First-principles data

When InAl3N2P2 in Pm is calculated with PBE, the mean distance from the In site to its 2 nearest neighbours is 2.221 Å.